Simulation summary

According to r2SCAN+rVV10, the etch step (*Si)2(*SiH)Si• + CHF3(g) → (*Si)2(*SiH)SiF + CHF2(g) (the dangling bond taking F from CHF3) on H-terminated Si(100)-(2×1) (one H per dimer atom) (computational cell spanning 1.18 nm² in the surface plane) has a Si-F distance at the transition state (a bond that the reaction forms) of 2.00 Å, a fluorine–carbon separation in the transition state for the bond that breaks of 1.71 Å and a lower bound on the imaginary frequency of the transition state of 695 cm-1.